Calculated properties

## rhombohedral perovskite AlLaO3, H in an interstitial position paired with H in an interstitial position
PBE0 results
binding energy (H_i⁻ + H_i⁻ → (H_i-H_i)²⁻, > 0 is attractive): -0.29 eV

## OsNa6O6 (space group R-3)
r²SCAN shifted to the HSE06 gap results
n at 589 nm: 1.23